r2SCAN meta-GGA run on Sr2Pt8P [Amm2], (160) surface finished: surface energy = 1.41 J/m²
r2SCAN meta-GGA run on tetragonal Mn2B [I4/mcm], (112) surface finished: surface energy = 2.48 J/m²
r2SCAN+rVV10 run on ordered Mg0.25Hg0.25Zn0.5Se(102) surface [I-42m, no. 121] finished: surface energy = 0.49 J/m²
r2SCAN meta-GGA run on Ca2GeO4(130) surface [Cmc21, no. 36] finished: surface energy = 0.57 J/m²
r2SCAN+rVV10 run on CuHg2GaTe4(101) surface [I-42m, no. 121] finished: surface energy = 0.39 J/m²
r2SCAN+rVV10 run on monoclinic ZrO2(110) surface [P21/c, no. 14] finished: surface energy = 1.71 J/m²; vs measured: ZrO2 (monoclinic, P21/c): mean surface energy 3.4 J/m² (surface enthalpy, anhydrous surface, averaged over facets, calorimetry on nanoparticles)
GGA-PBEsol run on Ga2BiSb [I-42d], (101) surface finished: surface energy = 0.54 J/m²
r2SCAN+rVV10 run on Mg2HgTe3 [Imm2], (100) surface finished: surface energy = 0.40 J/m²
r2SCAN meta-GGA run on V3CAs [Cmcm], (130) surface finished: surface energy = 1.35 J/m²
r2SCAN meta-GGA run on YB6(211) surface [Pm-3m, no. 221] finished: surface energy = 1.85 J/m²
r2SCAN+rVV10 run on Y3ScO6(0001) surface [R3, no. 146] finished: surface energy = 1.81 J/m²
r2SCAN meta-GGA run on Cu3AsTe4(110) surface [I-42m, no. 121] finished: surface energy = 0.32 J/m²